When oxygen incorporated on the nitrogen sublattice (next to 3 In and 3 Sc) in triclinic Sc<sub>4</sub>In<sub>3</sub>N<sub>7</sub> (No. 2) (1 in 14) is calculated with SevenNet-l3i5 (machine-learned potential), the ΔE<sub>sub</sub> is -2.65 eV.

When tungsten incorporated on the lutetium sublattice (13-fold site) in hexagonal Lu<sub>8</sub>Te (No. 189) (1 in 24) is calculated with r2SCAN, the ΔE<sub>sub</sub> is 2.43 eV.